Calculated properties

A slab model of the (100) surface of Sc6CN2 (≈14-Å-thick layer with the outermost Sc substituted by Ga, indices in the ordered crystal's lattice basis) was studied in DFT-HSE06, where its electronic density of states near the Fermi level (within about 0.2 eV) equals 0.288 states/eV per atom.

Within DFT-PBEsol, V2Nb2C3 (#12) is found to have an electronic density of states near the Fermi level (within about 0.2 eV) of 0.518 states/eV per atom.

NaPoSe2 (I41/amd) was studied in EV93, where its electronic density of states near the Fermi level (within about 0.2 eV) equals 0.221 states/eV per atom.

the CmPd3(111) surface (#221) (9.4 Å thick film) was studied in DFT (LDA) (remark: not the ground state), where its electronic density of states near the Fermi level (within about 0.2 eV) equals 0.391 states/eV per atom, its spin polarization around the Fermi energy equals 17.23 % and its maximum spin magnetic moment on a single atom equals 6.610 Bohr magnetons.

the PdVS2(11-20) surface (#187) (9.2 Å thick film) was studied in TM, where its electronic density of states near the Fermi level (within about 0.2 eV) equals 0.595 states/eV per atom.

Within DFT-PBEsol, Ca3InGa (Cmcm) is found to have an electronic density of states near the Fermi level (within about 0.2 eV) of 0.533 states/eV per atom.

the Mo2W3Ta2(10-11) surface (#166) (11.4 Å thick film) was studied in DFT-PBEsol, where its electronic density of states near the Fermi level (within about 0.2 eV) equals 0.728 states/eV per atom.

the Cu2NiSc3(010) surface (#65) (20.2 Å thick film) was studied in DFT-r2SCAN, where its electronic density of states near the Fermi level (within about 0.2 eV) equals 0.730 states/eV per atom.

Within HSE12s, the RhSc3(010) surface (#62) (8.4 Å thick film) is found to have an electronic density of states near the Fermi level (within about 0.2 eV) of 1.056 states/eV per atom.

the CoMoNb2(110) surface (#225) (8.8 Å thick film) was studied in DFT-HSE06, where its electronic density of states near the Fermi level (within about 0.2 eV) equals 0.533 states/eV per atom, its spin polarization around the Fermi energy equals 26.00 % and its maximum spin magnetic moment on a single atom equals 1.891 Bohr magnetons.

the AlGa2Pd2(0001) surface (#164) (10.3 Å thick film) was studied in optPBE-vdW, where its electronic density of states near the Fermi level (within about 0.2 eV) equals 0.335 states/eV per atom.

Ag3Te2 (P-421m) was studied in DFT-r2SCAN, where its electronic density of states near the Fermi level (within about 0.2 eV) equals 0.779 states/eV per atom.

Within DFT-PBEsol, a slab model of the (110) surface of ordered MgZr0.5Ti0.5 (around 8 Å in thickness) is found to have an electronic density of states near the Fermi level (within about 0.2 eV) of 1.180 states/eV per atom.

Within DFT-PBEsol, a slab model of the (10-10) surface of AlZn2Pd6La3 (≈10-Å-thick layer with the outermost La substituted by Sc, indices in the ordered crystal's lattice basis) (remark: doubtful: the cells may differ in a second way, such as a distortion that only some of them made, so their differences needn't come from the stated change) is found to have an electronic density of states near the Fermi level (within about 0.2 eV) of 0.488 states/eV per atom.

the Cu4RuY5(110) surface (#123) (7.2 Å thick film) was studied in DFT-PBEsol, where its electronic density of states near the Fermi level (within about 0.2 eV) equals 0.842 states/eV per atom.

MoCo3Al2 (P4/mmm) was studied in r²SCAN-L, where its electronic density of states near the Fermi level (within about 0.2 eV) equals 0.479 states/eV per atom.

Within DFT-HSE06, the NbTi2Ge6(001) surface (#21) (20.2 Å thick film) is found to have an electronic density of states near the Fermi level (within about 0.2 eV) of 0.390 states/eV per atom.

The (311) surface of AuIn2 (Fm-3m) (9.9 Å film) was studied in MGGAC, where its electronic density of states near the Fermi level (within about 0.2 eV) equals 0.437 states/eV per atom.

Within DFT-r2SCAN, AlRu2P (#63) is found to have an electronic density of states near the Fermi level (within about 0.2 eV) of 0.322 states/eV per atom.

AlCuPt2 (#139) was studied in r²SCAN+SOC, where its electronic density of states near the Fermi level (within about 0.2 eV) equals 0.236 states/eV per atom and its avg. Fermi velocity v_F equals 9.470 10⁵ m/s.

the Al4Rh5Zr(110) surface (#123) (8.4 Å thick film) was studied in DFT-HSE06, where its electronic density of states near the Fermi level (within about 0.2 eV) equals 0.406 states/eV per atom.

the MoHfO4(100) surface (#65) (10.0 Å thick film) was studied in DFT-HSE06, where its electronic density of states near the Fermi level (within about 0.2 eV) equals 0.092 states/eV per atom, its spin polarization around the Fermi energy equals 99.91 % and its maximum spin magnetic moment on a single atom equals 1.544 Bohr magnetons.

Within DFT-r2SCAN, InMg2N (#166) is found to have an electronic density of states near the Fermi level (within about 0.2 eV) of 0.246 states/eV per atom.

Within DFT-PBEsol, Zr2InAl (I4/mmm) is found to have an electronic density of states near the Fermi level (within about 0.2 eV) of 0.701 states/eV per atom, an avg. Fermi velocity v_F of 4.282 10⁵ m/s, a G_Hill of 52.42 GPa, an E_Hill of 135.3 GPa, a C11 of 144.9 GPa and a C12 of 91.66 GPa.

the Ni6Fe(10-11) surface (#148) (8.2 Å thick film) was studied in DFT-r2SCAN, where its electronic density of states near the Fermi level (within about 0.2 eV) equals 1.055 states/eV per atom, its spin polarization around the Fermi energy equals -67.57 % and its maximum spin magnetic moment on a single atom equals 3.161 Bohr magnetons.

A (010) film of Pt5In (about 8 Å thick ({110} on the underlying cubic axes), with Pd for the outermost Pt) was studied in DFT-PBEsol, where its electronic density of states near the Fermi level (within about 0.2 eV) equals 1.226 states/eV per atom.

Within DFT-PBEsol, the W2TaTi(010) surface (#44) (6.8 Å thick film) is found to have an electronic density of states near the Fermi level (within about 0.2 eV) of 1.133 states/eV per atom.

Within DFT-PBEsol, a slab model of the (10-10) surface of SnPt2Y (roughly 12 Å in thickness, outermost Pt sites occupied by Ni) is found to have an electronic density of states near the Fermi level (within about 0.2 eV) of 0.537 states/eV per atom.

InAgRbCl6 (#5) was studied in DFT-r2SCAN, where its electronic density of states near the Fermi level (within about 0.2 eV) equals 0.606 states/eV per atom.

ScTe4 (#124) was studied in DFT-PBEsol, where its electronic density of states near the Fermi level (within about 0.2 eV) equals 0.332 states/eV per atom.

the CoRu2Sc3(010) surface (#65) (6.6 Å thick film) was studied in DFT-r2SCAN, where its electronic density of states near the Fermi level (within about 0.2 eV) equals 1.100 states/eV per atom.

the Ir2CaB2(010) surface (#70) (9.2 Å thick film) was studied in DFT-r2SCAN, where its electronic density of states near the Fermi level (within about 0.2 eV) equals 0.371 states/eV per atom.